Calculated properties

At the OFR2 level, Sc3Pd2Ni (P4/mmm, No. 123) (-3% uniaxial strain parallel to [110]) shows a mean density of states in a window of roughly ±0.2 eV centred on E_F of 0.609 states/eV per atom and an axial stress under uniaxial loading (tensile positive) of -3.754 GPa. At the r2SCAN+rVV10 level, NiCu2 (I4/mmm, No. 139) (in the PdCu2 lattice) shows a mean density of states in a window of roughly ±0.2 eV centred on E_F of 0.526 states/eV per atom and an average band velocity magnitude at E_F of 4.608 10⁵ m/s. According to DFT-LDA, ordered Si2.5GeSn0.5C (R3m, No. 160) has a mean density of states in a window of roughly ±0.2 eV centred on E_F of 0.252 states/eV per atom. At the HSE12s+SOC level, W2Ru3Al (P4/mmm, No. 123) (in the Ti2Ru3Al lattice) shows a mean density of states in a window of roughly ±0.2 eV centred on E_F of 0.756 states/eV per atom. According to r2SCAN+D3(BJ), Bi2O2Te (I4/mmm) (+3% uniaxial strain along [001]) has a mean density of states in a window of roughly ±0.2 eV centred on E_F of 0.048 states/eV per atom, an energy relative to the unstrained structure of 4.923 meV atom⁻¹ and an axial stress under uniaxial loading (tensile positive) of 2.610 GPa. At the BEEF-vdW level, Al2C (P-3m1, No. 164) shows a mean density of states in a window of roughly ±0.2 eV centred on E_F of 0.151 states/eV per atom and an average band velocity magnitude at E_F of 7.262 10⁵ m/s. According to HSE06 hybrid DFT, Pd3PtGe4 (Pm) has a mean density of states in a window of roughly ±0.2 eV centred on E_F of 0.242 states/eV per atom. At the r2SCAN-L level, MoC (molybdenum monocarbide) (Cmcm, No. 63) (under an applied pressure of 4 GPa) shows a mean density of states in a window of roughly ±0.2 eV centred on E_F of 0.504 states/eV per atom and an average band velocity magnitude at E_F of 5.688 10⁵ m/s.